Computed values

- scandium cobalt boride (ScCo3B2) in P6/mmm, element: Co, temperature: 1200, vacancies: 2: PET-OMat, by classical dynamics (remark: an upper limit) log₁₀ of the cobalt self-diffusion coefficient (or its upper limit) from molecular dynamics with a universal machine-learning potential at 1200 K with 2% of Co sites vacant -8.05 cm²/s